formula	system	functional	remark	result
Ni(iPr-dad)2 adsorbed on Ni/Si-terminated NiSi(111) precovered with 3.9 CH3 per nm²	1.54 nm² cell, iPr-dad: 1,4-diisopropyl-1,4-diazabutadiene	rev-vdW-DF2	-	maximum C-C bond length within the adsorbate 1.53 Å; r_max(Ni–N), adsorbate-internal bonds 1.89 Å; r_max(C–N), adsorbate-internal bonds 1.47 Å
Al(hfac)Cl2 adsorbed on Al/Cu-terminated θ-CuAl2(101)	hfac: hexafluoroacetylacetonate	rev-vdW-DF2	the surface itself rearranges	maximum C-C bond length within the adsorbate 1.52 Å; r_max(C–F), adsorbate-internal bonds 1.37 Å